Computed values

At the harmonic transition-state theory on optB88-vdW//rev-vdW-DF2 level, transfer of CH2 from adsorbed Hf(CH2) to the Hf/N-terminated HfN(100) surface, leaving Hf* (remark: the same calculation in rev-vdW-DF2 missed its lab check on barriers; the program warned about an electronic state) shows a log10 of the forward rate constant in s⁻¹ (200 °C) of -8.0, a log10 of the forward rate constant in s⁻¹ (300 °C) of -4.4, a log10 of the forward rate constant in s⁻¹ (400 °C) of -1.9 and a log10 of the backward rate constant in s⁻¹ (300 °C, per site at unit coverages) of 8.9.
According to r²SCAN, a Ga atom (bonded to 4 O; 3.94 Å from the defect) at an O vacancy (charge 0; the missing O was bonded to 2 In and 1 Ga; nearest metals In at 1.7 Å, In at 1.8 Å, Ga at 2.4 Å, Ga at 3.5 Å and In at 3.7 Å) in a-InGaZnO4 (cooling rate 270 K/ps) (remark: such values missed their lab check; a learned potential made the glass; includes a lasting rearrangement of the glass; the sign means little, as η is near 1) has a quadrupole coupling C_Q of ⁷¹Ga of -9.5 MHz and a field-gradient asymmetry η of 0.98.
At the r2SCAN + T-matrix and Boltzmann transport level, B_i in cubic C (carbon) (space group Fd-3m) (neutral, 1 unpaired electron, 1e20 defects/cm³) (remark: this method missed its lab check; leaves out scattering by the defect's spin or reorientation) shows a lattice thermal conductivity at 200 K of 1310 W/(m K), a lattice thermal conductivity at 400 K of 512 W/(m K) and a lattice thermal conductivity at 600 K of 417 W/(m K).
According to LDA, antipolar o-HfO2 (Pbca) doped with 3.12 cat.% La and with F on 1.56% of the anion sites (stress-free, one quasi-random Hf31LaO63F cell) (remark: not checked against measurements) has an energy relative to the polar Pca21 phase of -17.6 meV per formula unit.
At the ωB97M-V/SMD//B3LYP-D4 with no outer waters level, the substitution of C2H3N3 for H2O in aqueous [Co(H2O)6]²⁺ to form [Co(C2H3N3)(H2O)5]²⁺ (ligand, in any protonation state: 1,2,3-triazole) (remark: this method missed its lab check; the method's mean absolute error on like measurements is 8.1 log units) shows a log10 of the binding constant at 25 °C of 0.5 and a standard Gibbs energy of reaction at 25 °C of -2.6 kJ/mol.
At the harmonic transition-state theory on rev-vdW-DF2 level, the reaction Al(C2H5)2I* → Al(C2H5)2* + I* on Al-terminated Al3Ta(110) (remark: this method missed its lab check on barriers) shows a log10 of the forward rate constant in s⁻¹ (200 °C) of 9.3, a log10 of the forward rate constant in s⁻¹ (300 °C) of 9.8, a log10 of the forward rate constant in s⁻¹ (400 °C) of 10.1, a log10 of the backward rate constant in s⁻¹ (300 °C, per site at unit coverages) of 11.4 and a log10 of the reaction probability per collision from the gas (300 °C) of 0.0.
At the ωB97M-V//ωB97X-D3(BJ) level, the gas-phase dissociation SnMe2F⁻ → SnMeF⁻ + CH3 (remark: not checked against measurements) shows a dissociation energy at 0 K of 2.55 eV.
At the rev-vdW-DF2//r2SCAN+rVV10 level, the reaction Al(NMe2)* + F* + Ga(NMe2)3(g) → Al(NMe2)2* + GaF(NMe2)2(g) at the added Al atom (originally bonded to 5 F) on α-AlF3(01-12) with one extra AlF3 formula unit (1.92 nm² cell) (remark: not checked against measurements) shows a reaction energy of the ligand's uptake of 0.11 eV.
According to transition-state theory on rev-vdW-DF2//r2SCAN+rVV10, the reaction MoCl5 → MoCl4* + Cl* at a full inhibitor layer of trimethoxy(propyl)silane (bound by Si(nPr)(OMe)3 → SiC6H15O3* + ½ H2; 1.9 per nm²) on bare Ru(0001) (1.57 nm² cell, gas at 10 Pa) (remark: not checked against measurements; an unconfirmed saddle; its electronic state is in doubt; the inhibitors move aside, over an unknown barrier; with estimated vibrations) has a Arrhenius activation energy of the reaction from the adsorbed state (400 °C) of 0.17 eV, a log10 of the rate constant of the reaction from the adsorbed state in s⁻¹ (400 °C) of 11.9 and a log10 of the forward rate per site in s⁻¹, ignoring the reverse reaction (400 °C) of 4.1.
At the GGA-PBEsol level, the open step along [11-2] on the (111) surface of cubic Rh (rhodium) (space group Fm-3m) (unreconstructed, one layer high, from the vicinal (132) surface with terraces 5.3 Å wide, for the Rh atom with 9 neighbours within 3.20 Å) shows an outward displacement from the bulk site (normal to the vicinal surface) of -0.05 Å, a mean change in its bond lengths from the bulk of -1.1 % and a centre of its occupied d states (relative to the Fermi level) of -2.62 eV.
At the r2SCAN + T-matrix and Boltzmann transport level, P_As in zincblende aluminum arsenide (neutral, 1e20 defects/cm³) (remark: this method missed its lab check) shows a lattice thermal conductivity at 300 K (with only the defect's mass change) of 66.1 W/(m K) and a lattice thermal conductivity at 300 K (with only the defect's force-constant change) of 94.8 W/(m K).
At the r2SCAN on HSE06 geometries level, Fe_Hf in monoclinic hafnium oxide (charge +2, spin 3, about C1 symmetry, nucleus: O with 1 Fe at 2.21 Å and 2 Hf at 2.22 to 2.26 Å, 2.21 Å from the atom with the most spin) (remark: a lower, rearranged state exists; in a test radical the isotropic part was over 25% off the all-electron value) shows an isotropic ¹⁷O hyperfine coupling a of -25.7 MHz and an axial ¹⁷O hyperfine coupling b (A∥ = a + 2b) of -18.0 MHz.
According to ωB97M-V without VV10//ωB97X-D3(BJ), gaseous Si(O)HBr (name: bromohydridooxosilicon) (remark: not checked against measurements) has a mean static electronic polarizability of 7.32 Å³.
According to r2SCAN+rVV10, a free-standing wurtzite (P6_3mc) AlN(11-20) slab with 16 cation layers (bare) (remark: this method missed its lab check) has a change from the bulk in the spacing between cation layers 7 and 8 (counted from the surface, mean of both faces) of 0.0 % and a change from the bulk in the spacing between cation layers 8 and 9 (counted from the surface, mean of both faces) of 0.0 %.
According to RPBE on rescaled r2SCAN geometries, a free-standing 2.28 nm thick (111) film of cubic Mo (molybdenum) (space group Im-3m) (25 atomic layers, 300 K, current along [1-21]) (remark: not checked against measurements) has a ballistic conductance per width of 14.3 G₀/nm, a ballistic conductance per cross-sectional area of 0.485 ×10¹⁵ S/m², a ratio to the bulk's ballistic conductance per area of 0.401 and a ratio to the bulk's conductivity (at the same constant relaxation time) of 0.170.
At the ωB97M(2)//PBE0-D3(BJ) level, the gas-phase reaction Zr(MeCp)2Me(OMe) + H2O → Zr(MeCp)Me(OH)(OMe) + MeCpH (remark: not checked against measurements; the barrier from the reactants' complex may be much higher) shows an activation enthalpy at 298 K (one step, from separated reactants) of 94.8 kJ/mol.
At the r²SCAN level, tetragonal (P42/nmc) Hf0.5Zr0.5O2 with Ba on 3.12% of the cation sites and compensating vacancies on 1.56% of the O sites (clamped to the polar phase's (001) plane at -2% biaxial strain, in its own lowest orientation, one quasi-random Zr16Hf15BaO63 cell) (remark: not checked against measurements; the tetragonal cell is distorted, and is tetragonal only on average) shows a shortest edge of the pseudocubic cell of 4.953 Å, a middle edge of the pseudocubic cell of 5.183 Å and a longest edge of the pseudocubic cell of 5.232 Å.
At the PW6B95-D3(BJ)//ωB97X-D3(BJ) level, the gas-phase oxidative addition of CH3CH2I to RhCl(PF3) to form Rh(C2H5)ClI(PF3) (remark: the same calculation in ωB97M-V missed its lab check on activation energies; backside and radical paths weren't searched) shows an activation enthalpy at 298 K (from separated reactants, triplet path) of 5.1 kJ/mol.
At the transition-state theory on ωB97M-V//r2SCAN+rVV10 level, aniline adsorbed on amorphous Si2N2O slab bearing NH2 (1.7 nm⁻²), OH (3.4 nm⁻²) and NH (3.4 nm⁻²) (1.18 nm² cell, gas at 10 Pa) (remark: not checked against measurements; one patch of a glass that a learned potential made; the slab has a lower form) shows a log10 of the equilibrium fractional coverage by the intact molecule, ignoring reactions (250 °C) of -5.8.
According to r²SCAN, a free-standing 0.58 nm diameter [010] nanowire of orthorhombic RhSi (rhodium silicide) (space group Pnma) (6 atoms per repeat, as Rh3Si3) has a share of the bulk's bonds lost in the ideal cut (bonds of up to 2.89 Å) of 42 % and a share of undercoordinated atoms in the ideal cut of 100 %.
At the ωB97M-V//ωB97X-D3(BJ) level, the gas-phase dissociation tBuCl → tBu + Cl (parent molecule: tert-butyl chloride) (remark: not checked against measurements) shows a bond dissociation energy at 0 K of 3.61 eV.
At the r2SCAN+rVV10 level, t-phase ZrO2 (P42/nmc) doped with 3.12% Nb (cation-site basis) and 1.56% N (anion-site basis) (stress-free, one quasi-random Zr31NbO63N cell) (remark: not checked against measurements) shows a calculated band gap (counting any defect levels) of 3.8 eV.
At the rev-vdW-DF2 level, 3-atom Rh cluster on H-passivated Si(111) with one H per surface Si atom (lowest form found, including any reaction with the surface) (remark: the same calculation in r2SCAN+rVV10 missed its lab check; it reacts with the surface, and a lower structure may well be missing) shows a binding energy per atom against isolated adatoms (positive if bound) of 0.71 eV, an energy per atom relative to the bulk metal of 0.58 eV and a binding energy per atom against free atoms (positive if bound) of 5.53 eV.
At the DD-r2SCAN level, K_i in α-quartz silica (net spin 1 μB at charge 0 and 0 μB at charge -1, in a metastable form at charge -1) (remark: one charge is never the lowest (negative U); such values missed their lab check) shows a vertical photoionization energy (electron release from charge -1) of 3.49 eV and a vertical emission energy if radiative (hole capture at charge -1) of 7.10 eV.
According to GGA-PBEsol, wurtzite AlN with Sc on 16.7% of the cation sites, with the dopants confined to every second basal plane (stress-free, Al40Sc8N48 cell, single domain) has a piezoelectric constant e33 of 1.90 C/m², a piezoelectric constant e31 of -0.66 C/m², a piezoelectric constant e15 of -0.32 C/m² and a piezoelectric constant e31,f of a clamped film of -1.51 C/m².
At the r²SCAN level, near-interface oxygen vacancy in a-Al2O3/a-In3GaZn2O8 (6.7 Å into the amorphous In3GaZn2O8 from interface 2, at a site bonded to 4 In) (remark: one site in one model; one charge is only metastable; the glass itself may hold the carrier; the defect moves or rebonds away from this site; not converged with the cell's size; a lower structure may be missing; the same calculation in HSE06 missed its lab check) shows a transition level above valence band of amorphous In3GaZn2O8 (+2/0) of 1.94 eV.
According to r2SCAN-D4/SMD//B3LYP-D4 with 12 explicit outer waters, the aqueous equilibrium [Fe(H2O)6]²⁺ + C6H4O2²⁻ ⇌ [Fe(C6H4O2)(H2O)4] + 2 H2O (ligand, in any protonation state: catecholate) (remark: the same calculation in ωB97M-V/SMD missed its lab check; the method's mean absolute error on like measurements is 1.9 log units) has a log10 of the binding constant at 25 °C of 14.4.
At the ωB97M(2) with measured sublimation enthalpies and rev-vdW-DF2's formation energy of the solid level, the reaction Ir(C2H4)2Cp(g) + 2 Al(CH3)3(g) → IrAl(s) + AlCp(g) + 7/2 C2H4(g) + 3 CH4(g) (remark: the same calculation in ωB97M-V missed its lab check) shows a reaction enthalpy at 298 K of -0.55 eV.
At the rev-vdW-DF2 level, CH3NH2(a) → CH3(a) + NH2(a) at the Si-terminated TaSi2(10-12) surface (remark: this method missed its lab check) shows an activation barrier from the adsorbed reactant of 1.73 eV and an energy of the transition state relative to the gas-phase reactant of 0.68 eV.
According to ωB97M-V/SMD//B3LYP-D4, the third transition state in the aqueous cleavage of the Ge-O bond of Ge(OH)3-OSiH3 (a cluster model of SiGe's oxide) by HF (3 further explicit waters, etchant at 1 mol/L, associative path; at this point: Ge-O breaks) has a Ge-O Wiberg bond order (bond to the leaving group) of 0.07, an intrinsic atomic orbital charge on the central Ge of 1.83 e and an intrinsic atomic orbital charge on the leaving O of -0.90 e.
At the PBE0-D3(BJ)//ωB97X-D3(BJ) level, the gas-phase reaction Si(CH3)2(N(CH3)2)2 + cyclo[NHSiH2NHSiH2] → Si(CH3)2(N(CH3)2)(cyclo[NSiH2NHSiH2]) + HN(CH3)2 (second reactant: a molecular model of a silazane ring of two Si; surface modeled: silicon nitride) (remark: not checked against measurements; a structure keeps a stray imaginary mode) shows a reaction enthalpy at 298 K of -29.1 kJ/mol.
According to r²SCAN, the Ti_Si–H_i complex in β-silicon nitride (charge -2, Cs symmetry) has a mean distance from H to 2 Si neighbours (for the defect's H, 84-site cell, one k-point) of 1.745 Å and a net spin moment of 1 μB.